{"compound": "wz-ZnO:Na,Sc with 8.33% Na and 8.33% Sc as percentages of all cation sites", "system": "stress-free, one Zn40Na4Sc4O48 SQS, most favourable unconstrained ferroelectric reversal path identified in a cell of 48 f.u.", "method": "r2SCAN+rVV10", "remark": "not checked against measurements; its saddle is one of uniform reversal", "ferroelectric switching barrier [meV per formula unit]": 45.7}
{"compound": "wz-GaN:Mg,Ti with 8.33% Mg and 8.33% Ti as percentages of all cation sites", "system": "+2% biaxially strained (0001) film, disorder represented by a single Ga40Mg4Ti4N48 SQS, concerted polarization flip through the flat-layered hexagonal structure", "method": "HSE06 on r2SCAN+rVV10 geometries", "remark": "not checked against measurements", "ferroelectric switching barrier [meV per formula unit]": 365.1}